* amorphous InGaZnO4 (cooled at 3 K/ps), O atom (bonded to 1 In, 1 Ga and 1 Zn; 3.38 Å from the defect) at interstitial H (charge +1; as a hydroxyl; nearest metals Zn at 2.5 Å, Zn at 2.6 Å, In at 2.7 Å, Zn at 2.9 Å and Zn at 3.0 Å): LAK on r2SCAN geometries (remark: such values missed their lab check; a learned potential made the glass) electric quadrupole coupling constant C_Q of the O-17 nucleus 3.16 MHz